Computed values

crystal; system; method; remark; energy relative to the start at s = 0.07 Å [meV per 8-atom cell]; energy relative to the start at s = 0.13 Å [meV per 8-atom cell]; energy relative to the start at s = 0.22 Å [meV per 8-atom cell]; energy relative to the start at s = 0.31 Å [meV per 8-atom cell]; energy relative to the start at s = 0.4 Å [meV per 8-atom cell]
single layer of NbOI2-type NbOCl2; at +2% strain along the metal-oxygen chain axis with the other axis held, uniform polarization reversal at fixed lattice, s is the path length over all atoms; r2SCAN+rVV10; not checked against measurements; 6.7; 40.2; 82.8; 39.6; 17.3